Computed values

β-Si₃N₄(0001) surface terminated with 6.0 NH₂ and 6.0 NH per nm², band of the rock of NH2 bonded to two Si (one mode per cell) at the reacting site before the step N-MoF5* + NH3 → N-MoF4(NH2)* + HF (earlier: MoF6 binds at N-H and loses F as HF; one surface proton had also moved), 1.5 nm² cell by r²SCAN+rVV10 (remark: such values missed their lab check in r2SCAN+rVV10; less sure, as it couples to atoms that were held) => harmonic wavenumber 774 cm-1
clean Si(001)-2×1, band of the scissor of SiH2 bonded to Si (mixed with the scissor of SiH2 bonded to Ge and Si; one mode per cell) at the reacting site after the step Si2H6(g) → Si2H5* + H* (at the two atoms of one dimer (bare Si and bare Ge)), 2.4 nm² cell by r²SCAN+rVV10 (remark: the product may have lower forms) => harmonic wavenumber 896 cm-1, harmonic wavenumber with D in place of H 646 cm-1